PBE0-D3(BJ) gives the gas-phase reaction BaCl2 → BaCl + Cl a Ba-Cl bond distance to the departing ligand in the reactant complex of 2.717 Å, a sum of Wiberg-Mayer bond orders to the leaving ligand of 0.34, an inverse compliance constant of the breaking bond of 116 N/m, a Q_Bader(L), L = leaving ligand, reactant geometry of -0.80 e and an electronic dissociation energy to unrelaxed fragments of 482 kJ mol⁻¹.
r²SCAN-D4//ωB97X-D3(BJ) gives the product complex (PC) for the ligand exchange HfF4(g) + AlCl3(g) → HfClF3(g) + AlCl2F(g) (singlet state) (remark: not checked against measurements) a 298 K enthalpy referenced to the isolated reactants of -155.1 kJ mol⁻¹.
PBEsol on r²SCAN geometries gives interstitial Na at the inversion domain boundary of the type IDB* on (10-10) in ZnO (P63mc) (charge +1) (remark: not checked against measurements) a ΔE_seg, most favourable site in the fault, negative values favouring segregation of -0.765 eV.
optB88-vdW//rev-vdW-DF2 predicts that the reaction Ru(C6H6)(chd)* → Ru(cyclo[CCHCHCHCHCH])(chd)* + H* on Ru(0001) precovered with 1.3 C6H6 per nm² (1.59 nm² cell, chd: 1,3-cyclohexadiene) (remark: the same calculation in rev-vdW-DF2 missed its lab check on clean surfaces' barriers; the barrier may be too high, as the path starts above the reactants' lowest state) has an energy barrier for the surface reaction from the adsorbed initial state of 0.63 eV and a reverse activation barrier from the separately adsorbed products of 2.90 eV.